Calculated properties

With PBEsol, we obtain for the (010) surface of NiBi3 [Pnma] (6.1 Å film) (remark: doubtful) a density of states within about 0.2 eV of the Fermi level of 0.469 states/eV per atom.
With PBEsol, we obtain for the (10-10) Ir1 Ta3 Zr2 surface [#194] (4.8 Å thick film) a work function of 3.89 eV.
With PBEsol, we obtain for the point defect Fe_{Mo} (next to 7 Mo, 6 Nb and 1 V) in Mo3 Nb1 V1 [#15] (site fraction 1/18) a density of states within about 0.4 eV of the Fermi level of 0.639 states/eV per atom.
With mTASK, we obtain for Al4PAs2Sb [I-4] a hole mass (harmonic mean over directions) of 0.314 m_e.